First-principles data

Within DFT-r2SCAN, Cu5NiGa2S8 (P-42m, #111) is found to have a width of the transparency window above the lowest plasmon of 0.00 eV, an energy width of the hyperbolic regime of 0.00 eV, a C* of 9, a color coordinate L* of 41, a red–green coordinate a* of 4 and a CIELAB b* of -8. Mg6Ti2TaO5N4 (P-3m1, #164) was studied in DFT-r2SCAN, where its width of the transparency window above the lowest plasmon equals 0.00 eV, its energy width of the hyperbolic regime equals 0.69 eV, its C* equals 46, its color coordinate L* equals 62, its red–green coordinate a* equals 24 and its CIELAB b* equals 39. Hg9Sc2Ge4F24 (P-3, #147) was studied in r2SCAN+D4, where its width of the transparency window above the lowest plasmon equals 3.03 eV, its visible light transmission (VLT) at 10 nm film thickness equals 86 %, its energy width of the hyperbolic regime equals 2.19 eV, its C* equals 6, its color coordinate L* equals 81 and its red–green coordinate a* equals -1. Within DFT-r2SCAN, BaTaO3 (Pm-3m, #221) is found to have a width of the transparency window above the lowest plasmon of 0.05 eV, an energy width of the hyperbolic regime of 0.00 eV, a C* of 50, a color coordinate L* of 54, a red–green coordinate a* of 5 and a CIELAB b* of 49. LiMgZnNb3N6 (C2, #5) was studied in DFT-r2SCAN, where its width of the transparency window above the lowest plasmon equals 0.42 eV, its energy width of the hyperbolic regime equals 0.43 eV, its C* equals 6, its color coordinate L* equals 64, its red–green coordinate a* equals -2 and its CIELAB b* equals -6. Within DFT-r2SCAN, PtAu2Al6 (P-3m1, #164) is found to have a width of the transparency window above the lowest plasmon of 0.00 eV, an energy width of the hyperbolic regime of 0.00 eV, a C* of 60, a color coordinate L* of 87, a red–green coordinate a* of -1 and a CIELAB b* of 60. Within DFT-r2SCAN, Na4GaVO4 (R-3m, #166) is found to have a width of the transparency window above the lowest plasmon of 0.95 eV, a C* of 52, a color coordinate L* of 68, a red–green coordinate a* of 12, a CIELAB b* of 51 and a minimum ħω_p over polarizations of 0.13 eV. Within DFT-r2SCAN, SrTa3O8 (Amm2, #38) is found to have a width of the transparency window above the lowest plasmon of 2.28 eV, an energy width of the hyperbolic regime of 1.51 eV, a C* of 17, a color coordinate L* of 43, a red–green coordinate a* of 12 and a CIELAB b* of 12. Within DFT-r2SCAN, AlCrZr12N16 (P4/mmm) is found to have a width of the transparency window above the lowest plasmon of 0.00 eV, an energy width of the hyperbolic regime of 0.00 eV, a C* of 17, a color coordinate L* of 40, a red–green coordinate a* of 13 and a CIELAB b* of -12. Bi6TaO12 (R-3, #148) was studied in r2SCAN+rVV10, where its width of the transparency window above the lowest plasmon equals 0.00 eV, its energy width of the hyperbolic regime equals 0.24 eV, its C* equals 4, its color coordinate L* equals 48, its red–green coordinate a* equals -2 and its CIELAB b* equals -4. Na4Li8Sn3Bi (Pm-3m, #221) was studied in DFT-r2SCAN, where its width of the transparency window above the lowest plasmon equals 0.72 eV, its energy width of the hyperbolic regime equals 0.00 eV, its C* equals 29, its color coordinate L* equals 47, its red–green coordinate a* equals -4 and its CIELAB b* equals -29. Ba7Bi8O24 (R32, #155) was studied in DFT-r2SCAN, where its width of the transparency window above the lowest plasmon equals 0.00 eV, its energy width of the hyperbolic regime equals 0.00 eV, its C* equals 16, its color coordinate L* equals 35, its red–green coordinate a* equals -4 and its CIELAB b* equals -15. Ag3Br (I4/mmm, #139) was studied in DFT-r2SCAN, where its width of the transparency window above the lowest plasmon equals 0.00 eV, its energy width of the hyperbolic regime equals 0.69 eV, its C* equals 3, its color coordinate L* equals 64, its red–green coordinate a* equals -2 and its CIELAB b* equals 2. Within DFT-r2SCAN, Bi2GaO5 (C2/c, #15) is found to have a width of the transparency window above the lowest plasmon of 0.87 eV, an energy width of the hyperbolic regime of 0.23 eV, a C* of 2, a color coordinate L* of 45, a red–green coordinate a* of -2 and a CIELAB b* of 0.0. dibarium nitride (I4/mcm, #140) was studied in r2SCAN+rVV10, where its width of the transparency window above the lowest plasmon equals 0.27 eV, its energy width of the hyperbolic regime equals 0.09 eV, its C* equals 3, its color coordinate L* equals 61, its red–green coordinate a* equals -1 and its CIELAB b* equals 2. MgSc2Hf2TiN6 (C2/m, #12) was studied in DFT-r2SCAN, where its width of the transparency window above the lowest plasmon equals 0.00 eV, its energy width of the hyperbolic regime equals 0.00 eV, its C* equals 25, its color coordinate L* equals 44, its red–green coordinate a* equals 18 and its CIELAB b* equals -18.